{"compound": "amorphous In-Ga-Zn-O (In:Ga:Zn = 1:2:1)", "system": "O atom (bonded to 1 In and 2 Ga; 2.99 Å from the defect) at interstitial H (charge -1; as H on metal; nearest metals Zn at 1.7 Å, In at 2.0 Å, In at 2.6 Å, Zn at 3.0 Å and Ga at 3.1 Å)", "method": "r2SCAN", "remark": "such values missed their lab check; a learned potential made the glass; usually not the lowest form at this charge", "¹⁷O quadrupole coupling constant (C_Q) [MHz]": 4.71, "quadrupolar asymmetry parameter ηQ": 0.66}
{"compound": "amorphous In-Ga-Zn oxide (In:Ga:Zn = 1:1:2)", "system": "O atom (bonded to 1 Ga and 3 Zn at 1.83 to 2.00 Å), defect-free, quenched sample 3", "method": "HSE06 on r²SCAN geometries", "remark": "such values missed their lab check; a learned potential made the glass", "¹⁷O quadrupole coupling constant (C_Q) [MHz]": 3.36}
{"compound": "amorphous In-Ga-Zn-O (In:Ga:Zn = 1:3:6)", "system": "O atom (bonded to 2 Ga and 1 Zn; 2.91 Å from the defect) at interstitial H (charge +1; as a hydroxyl; nearest metals Zn at 2.5 Å, Zn at 2.5 Å, In at 2.7 Å, Ga at 2.9 Å and Zn at 3.0 Å)", "method": "LAK on r²SCAN geometries", "remark": "such values missed their lab check; a learned potential made the glass; the structure isn't a minimum in HSE06", "¹⁷O quadrupole coupling constant (C_Q) [MHz]": -4.36}
{"compound": "amorphous In-Ga-Zn-O (In:Ga:Zn = 1:4:1)", "system": "O atom (bonded to 1 In and 2 Ga at 1.86 to 2.23 Å), pristine, quenched model 1", "method": "HSE06 on r²SCAN geometries", "remark": "such values missed their lab check; a learned potential made the glass; the sign means little, as η is near 1", "¹⁷O quadrupole coupling constant (C_Q) [MHz]": 2.30}
{"compound": "amorphous In-Ga-Zn-O (In:Ga:Zn = 3:1:1)", "system": "O atom (bonded to 4 In at 2.12 to 2.35 Å), pristine, quenched model 2", "method": "HSE06 on r²SCAN geometries", "remark": "such values missed their lab check; a learned potential made the glass", "¹⁷O quadrupole coupling constant (C_Q) [MHz]": 1.44}
{"compound": "amorphous InGaZnO4", "system": "O atom (bonded to 1 In and 2 Ga; 2.83 Å from the defect) at an O vacancy holding two H (charge +2; as one H on metal and a hydroxyl; the missing O was bonded to 2 Ga and 1 Zn; nearest metals Ga at 1.8 Å, Ga at 1.9 Å, Zn at 2.5 Å, Zn at 3.9 Å and Ga at 3.9 Å)", "method": "r2SCAN", "remark": "such values missed their lab check; a learned potential made the glass", "¹⁷O quadrupole coupling constant (C_Q) [MHz]": 6.45, "quadrupolar asymmetry parameter ηQ": 0.32}
{"compound": "amorphous In-Ga-Zn-O (In:Ga:Zn = 4:2:3)", "system": "O atom (bonded to 2 In, 1 Ga and 1 Zn; to 1 In, 1 Ga and 1 Zn without the defect; 2.92 Å from the defect) at interstitial H (charge +1; as a hydroxyl; nearest metals Zn at 2.3 Å, In at 2.6 Å, In at 2.6 Å, Zn at 2.6 Å and In at 3.0 Å)", "method": "r2SCAN", "remark": "such values missed their lab check; a learned potential made the glass; the structure isn't a minimum in HSE06; includes a lasting rearrangement of the glass", "¹⁷O quadrupole coupling constant (C_Q) [MHz]": 1.85, "quadrupolar asymmetry parameter ηQ": 0.61}
{"compound": "amorphous In-Ga-Zn-O (In:Ga:Zn = 1:1:4)", "system": "O atom (bonded to 1 Ga and 3 Zn; 2.92 Å from the defect) at an O vacancy holding two H (charge 0; as two H on metals; the missing O was bonded to 2 Ga and 1 Zn; nearest metals Zn at 1.9 Å, Ga at 1.9 Å, Ga at 2.1 Å, Ga at 3.0 Å and Ga at 3.1 Å)", "method": "r2SCAN", "remark": "such values missed their lab check; a learned potential made the glass; includes a lasting rearrangement of the glass", "¹⁷O quadrupole coupling constant (C_Q) [MHz]": -3.68, "quadrupolar asymmetry parameter ηQ": 0.13}
{"compound": "amorphous In-Ga oxide (In:Ga = 1:1)", "system": "O atom (bonded to 3 In and 1 Ga at 1.85 to 2.40 Å), defect-free, quenched sample 4", "method": "r2SCAN", "remark": "such values missed their lab check; a learned potential made the glass", "¹⁷O quadrupole coupling constant (C_Q) [MHz]": 2.96, "quadrupolar asymmetry parameter ηQ": 0.77}
{"compound": "amorphous In-Ga-Zn-O (In:Ga:Zn = 5:1:3)", "system": "O atom (of a hydroxyl; neighbours In at 2.13 Å (which has 6 O), In at 2.15 Å (4 O), In at 2.31 Å (5 O); H at 0.992 Å; 0.99 Å from the defect) at interstitial H (charge -1; as a hydroxyl; nearest metals Ga at 2.4 Å, In at 2.4 Å, In at 2.7 Å, Ga at 2.9 Å and In at 2.9 Å)", "method": "HSE06 on r²SCAN geometries", "remark": "such values missed their lab check; a learned potential made the glass; the structure isn't a minimum in HSE06; metals trap two of the electrons, and in HSE06 such forms are almost never as stable as charge +1; includes a lasting rearrangement of the glass", "¹⁷O quadrupole coupling constant (C_Q) [MHz]": -4.42, "quadrupolar asymmetry parameter ηQ": 0.78}
{"compound": "amorphous In-Zn-O with In:Zn = 1:3", "system": "O atom (bonded to 4 Zn; 3.61 Å from the defect) at interstitial H (charge -1; as H on metal; nearest metals Zn at 1.7 Å, Zn at 1.7 Å, Zn at 2.5 Å, Zn at 2.7 Å and Zn at 2.8 Å)", "method": "HSE06 on r²SCAN geometries", "remark": "such values missed their lab check; a learned potential made the glass; usually not the lowest form at this charge", "¹⁷O quadrupole coupling constant (C_Q) [MHz]": 2.87}
{"compound": "am-In2O3", "system": "O atom (bonded to 3 In; 3.75 Å from the defect) at an O vacancy (charge 0; the missing O was bonded to 4 In; nearest metals In at 1.8 Å, In at 2.2 Å, In at 2.9 Å, In at 3.0 Å and In at 3.1 Å)", "method": "HSE06 on r²SCAN geometries", "remark": "such values missed their lab check; a learned potential made the glass; it may ionize in a larger cell; includes a lasting rearrangement of the glass", "¹⁷O quadrupole coupling constant (C_Q) [MHz]": 4.99}
{"compound": "amorphous In-Ga-Zn-O (In:Ga:Zn = 2:2:1)", "system": "O atom (bonded to 2 In and 1 Ga at 1.85 to 2.16 Å), pristine, quenched model 2", "method": "LAK on r²SCAN geometries", "remark": "such values missed their lab check; a learned potential made the glass", "¹⁷O quadrupole coupling constant (C_Q) [MHz]": 4.07}
{"compound": "amorphous In-Ga-Zn-O (In:Ga:Zn = 4:1:1)", "system": "O atom (bonded to 3 In and 1 Zn; 2.56 Å from the defect) at an O vacancy holding one H (charge -1; as H on metal; the missing O was bonded to 3 In and 1 Ga; nearest metals In at 1.6 Å, In at 1.7 Å, In at 2.5 Å, In at 3.3 Å and In at 3.4 Å)", "method": "r2SCAN", "remark": "such values missed their lab check; a learned potential made the glass; it may ionize in a larger cell; metals trap two of the electrons, and in HSE06 such forms are almost never as stable as charge +1", "¹⁷O quadrupole coupling constant (C_Q) [MHz]": -4.21, "quadrupolar asymmetry parameter ηQ": 0.48}
{"compound": "am-Ga2O3", "system": "O atom (bonded to 3 Ga; 3.03 Å from the defect) at an O vacancy holding one H (charge +1; as H on metal; the missing O was bonded to 3 Ga; nearest metals Ga at 1.7 Å, Ga at 2.5 Å, Ga at 2.6 Å, Ga at 3.6 Å and Ga at 3.6 Å)", "method": "LAK on r²SCAN geometries", "remark": "such values missed their lab check; a learned potential made the glass; includes a lasting rearrangement of the glass", "¹⁷O quadrupole coupling constant (C_Q) [MHz]": 5.12}
{"compound": "amorphous In-Zn-O with In:Zn = 5:1", "system": "O atom (bonded to 3 In; 3.55 Å from the defect) at interstitial H (charge +1; as a hydroxyl; nearest metals In at 2.4 Å, Zn at 2.5 Å, In at 2.6 Å, Zn at 2.9 Å and In at 3.2 Å)", "method": "r2SCAN", "remark": "such values missed their lab check; a learned potential made the glass", "¹⁷O quadrupole coupling constant (C_Q) [MHz]": 5.80, "quadrupolar asymmetry parameter ηQ": 0.82}
{"compound": "amorphous Ga-Zn-O with Ga:Zn = 1:2", "system": "O atom (bonded to 4 Zn; 3.67 Å from the defect) at interstitial H (charge -1; as a hydroxyl; nearest metals Zn at 2.4 Å, Ga at 2.5 Å, Zn at 2.5 Å, Zn at 2.5 Å and Ga at 3.0 Å)", "method": "HSE06 on r²SCAN geometries", "remark": "such values missed their lab check; a learned potential made the glass; metals trap two of the electrons, and in HSE06 such forms are almost never as stable as charge +1; the sign means little, as η is near 1", "¹⁷O quadrupole coupling constant (C_Q) [MHz]": 2.55}
{"compound": "amorphous In-Zn-O with In:Zn = 1:1", "system": "O atom (bonded to 4 Zn; 2.84 Å from the defect) at an O vacancy holding one H (charge +1; as H on metal; the missing O was bonded to 1 In and 3 Zn; nearest metals Zn at 1.9 Å, Zn at 2.0 Å, Zn at 2.1 Å, Zn at 2.7 Å and In at 3.0 Å)", "method": "r2SCAN", "remark": "such values missed their lab check; a learned potential made the glass; includes a lasting rearrangement of the glass", "¹⁷O quadrupole coupling constant (C_Q) [MHz]": -2.06, "quadrupolar asymmetry parameter ηQ": 0.59}
{"compound": "amorphous In-Ga oxide (In:Ga = 3:1)", "system": "O atom (bonded to 3 In; to 4 In without the defect; 3.23 Å from the defect) at interstitial H (charge +1; as a hydroxyl; nearest metals Ga at 2.4 Å, In at 2.5 Å, Ga at 2.5 Å, In at 2.6 Å and In at 3.3 Å)", "method": "HSE06 on r²SCAN geometries", "remark": "such values missed their lab check; a learned potential made the glass", "¹⁷O quadrupole coupling constant (C_Q) [MHz]": 5.51}
{"compound": "amorphous In-Ga-Zn-O (In:Ga:Zn = 5:1:6)", "system": "O atom (bonded to 1 In, 1 Ga and 1 Zn at 1.79 to 2.11 Å), pristine, quenched model 2", "method": "r2SCAN", "remark": "such values missed their lab check; a learned potential made the glass", "¹⁷O quadrupole coupling constant (C_Q) [MHz]": 3.19, "quadrupolar asymmetry parameter ηQ": 0.52}
{"compound": "amorphous In-Ga-Zn-O (In:Ga:Zn = 2:3:1)", "system": "O atom (bonded to 3 In; 3.48 Å from the defect) at interstitial H (charge -1; as H on metal; nearest metals Ga at 1.6 Å, In at 2.2 Å, Ga at 3.0 Å, Zn at 3.0 Å and Ga at 3.3 Å)", "method": "r2SCAN", "remark": "such values missed their lab check; a learned potential made the glass; usually not the lowest form at this charge; includes a lasting rearrangement of the glass; the sign means little, as η is near 1", "¹⁷O quadrupole coupling constant (C_Q) [MHz]": 4.23, "quadrupolar asymmetry parameter ηQ": 0.96}
{"compound": "amorphous In-Zn-O with In:Zn = 1:5", "system": "O atom (bonded to 4 Zn; 3.42 Å from the defect) at an O vacancy (charge 0; the missing O was bonded to 1 In and 3 Zn; nearest metals Zn at 1.7 Å, Zn at 1.8 Å, Zn at 2.1 Å, In at 2.2 Å and Zn at 2.9 Å)", "method": "r2SCAN", "remark": "such values missed their lab check; a learned potential made the glass; it may ionize in a larger cell; the sign means little, as η is near 1", "¹⁷O quadrupole coupling constant (C_Q) [MHz]": 2.78, "quadrupolar asymmetry parameter ηQ": 0.98}
{"compound": "amorphous In-Ga-O with In:Ga = 1:2", "system": "O atom (bonded to 2 In and 1 Ga; 2.86 Å from the defect) at interstitial H (charge -1; as H on metal; nearest metals In at 1.8 Å, Ga at 1.9 Å, Ga at 3.2 Å, In at 3.3 Å and Ga at 3.7 Å)", "method": "r2SCAN", "remark": "such values missed their lab check; a learned potential made the glass; usually not the lowest form at this charge", "¹⁷O quadrupole coupling constant (C_Q) [MHz]": 5.14, "quadrupolar asymmetry parameter ηQ": 0.43}
{"compound": "amorphous In-Ga-Zn-O (In:Ga:Zn = 3:2:1)", "system": "O atom (bonded to 3 In and 1 Zn at 1.91 to 2.33 Å), pristine, quenched model 2", "method": "HSE06 on r²SCAN geometries", "remark": "such values missed their lab check; a learned potential made the glass", "¹⁷O quadrupole coupling constant (C_Q) [MHz]": -1.99}
{"compound": "amorphous In-Ga-O with In:Ga = 2:1", "system": "O atom (bonded to 4 In; 3.29 Å from the defect) at an O vacancy holding two H (charge +2; as one H on metal and a hydroxyl; the missing O was bonded to 4 In; nearest metals In at 2.1 Å, In at 2.2 Å, In at 2.3 Å, In at 2.6 Å and In at 3.6 Å)", "method": "LAK on r²SCAN geometries", "remark": "such values missed their lab check; a learned potential made the glass", "¹⁷O quadrupole coupling constant (C_Q) [MHz]": -1.94}
{"compound": "amorphous In-Ga-Zn-O (In:Ga:Zn = 1:3:2)", "system": "O atom (bonded to 1 In and 2 Ga; 2.25 Å from the defect) at an O vacancy (charge +2; the missing O was bonded to 1 In and 2 Ga; nearest metals Ga at 2.2 Å, In at 2.6 Å, Ga at 3.0 Å, Zn at 3.4 Å and In at 3.5 Å)", "method": "HSE06 on r²SCAN geometries", "remark": "such values missed their lab check; a learned potential made the glass; includes a lasting rearrangement of the glass; the sign means little, as η is near 1", "¹⁷O quadrupole coupling constant (C_Q) [MHz]": 4.79}
{"compound": "amorphous In-Ga-Zn oxide (In:Ga:Zn = 3:1:2)", "system": "O atom (bonded to 2 In and 2 Zn; 2.84 Å from the defect) at an O vacancy holding one H (charge +1; as H on metal; the missing O was bonded to 3 In and 1 Zn; nearest metals Zn at 1.7 Å, In at 2.2 Å, In at 2.5 Å, In at 2.6 Å and In at 3.4 Å)", "method": "r2SCAN", "remark": "such values missed their lab check; a learned potential made the glass; includes a lasting rearrangement of the glass; the sign means little, as η is near 1", "¹⁷O quadrupole coupling constant (C_Q) [MHz]": -1.42, "quadrupolar asymmetry parameter ηQ": 0.98}